First-principles data

crystal, space group, system, experiment, method, remark, calculated energy gap [eV]
Ba₂CaS₆W, #87, -3% biaxial strain parallel to (001), -, HSE06@PBE, "doubtful: the step to a band edge, which was taken from another method's bands, may not hold here", 1.03
CdZrNi2In, Cmmm, -0.5% uniaxial strain along [001], -, PBEsol, -, 0.00
MnO₄Ti₂, #227, -, -, SCAN, -, 0.00
Cd₂SeTe, #156, +0.8% biaxial strain parallel to (0001), -, HSE06@PBE, -, 0.84
AlO₃Sc, #161, +1.6% biaxial strain parallel to (0001), -, optB86b-vdW, -, 4.56
Si₁₁Sn, #5, lattice fixed to that of GeSi₁₁, -, GFN1-xTB (tight binding), -, 0.23
Al₄SSeTe₂, #156, +1.6% biaxial strain parallel to (0001), -, PBEsol, -, 0.73
Br₇IMg₄, #8, -, -, AM05, -, 2.84
zinc-blende GeSi, -, -, "Si0.5Ge0.5 (alloy, amorphous): optical gap 1.45 eV (film, hydrogenated a-Si,Ge:H, about 50 at.% Ge, glow discharge, Tauc plot)", GW (G0W0 from PBEsol), -, 0.97
N₂NbTa, #187, lattice fixed to that of HfTaN₂, -, WC, -, 0.00
FH₆NaO₆S, #146, -, -, LDA, -, 4.15
Nb2Ta3C5, C2/m, -, -, r2SCAN, -, 0.00
CaCo₂Ge₂, #139, lattice fixed to that of CaPd₂Ge₂, -, PBEsol, -, 0.00
CdHgSSe, #160, -3% biaxial strain parallel to (0001), -, HSE06, -, 0.76
LaYLu2O6, Pm, -, -, HSE06@PBE, -, 5.37
InRbTe₂, #140, -, -, HSE06+D3(BJ), -, 1.92